First-principles data

HSE06//r2SCAN+rVV10 gives a single magnesium adatom on a bare AlN(10$\bar{1}$0) surface (remark: the same calculation in r2SCAN+rVV10 missed its lab check on barriers) an E$_{d}$ (hopping, easiest direction) of 0.224 eV and a ΔE$_{hop}$, second easiest direction of 0.876 eV.